r2SCAN-L run on TeSe (P63/mmc) finished: average volume per atom = 27.0 A^3/atom
RPA@r2SCAN run on Sc2TiPd (P4/mmm) finished: ΔE_f = -0.37 eV/atom
r²SCAN run on Sn2NbPbO6 (P4mm) finished: near-Fermi-level density of states (DOS, window half-width ≈ 0.2 eV) = 0.147 states/eV per atom
LDA run on Na2MnSnTe4 (P-4) finished: average volume per atom = 32.6 A^3/atom